crystal	system	method	density of states within about 0.4 eV of the Fermi level [states/eV per atom]
α-FeSi2	silicon-site niobium, substituted fraction x = 1/16	HSE	0.240